LiPb in Amm2, #38; PBE+D3(BJ); DOS within ~0.4 eV of EF 0.371 states/eV per atom
LaO2Rb in R-3m, #166; LDA (remark: without LO-TO splitting); highest optical phonon frequency at Γ 421 cm-1
CoPtRuSi6 in P-3m1, #164, P-3m1 configuration, 33% heteroatomic pairs; PBE; DOS within ~0.4 eV of EF 0.343 states/eV per atom
Ga6P5As in P3m1, +6.75% shear strain between [0001] and [1-100]; PBEsol (remark: doubtful); mean clamped-ion dielectric constant 10.90; polarization-averaged long-wavelength refractive index 3.302
ZnSiN2 (zinc silicon nitride) in R3m, #160, biaxially strained by +1.6% in the (0001) plane; GW (G₀W₀@PBE); calculated minimum direct band gap 1.749 eV
Ba2O6PbZr in P4/mmm, #123; vdW-DF2; calculated VBM–CBM gap 0.0 eV
B7N8Sb in Amm2, #38; rev-vdW-DF2; V/N 10 Å3/atom
HfSe6Zr2 in P-3m1, #164, under 2 GPa pressure; PET-OMat-S (machine-learned potential); V/N 23 Å3/atom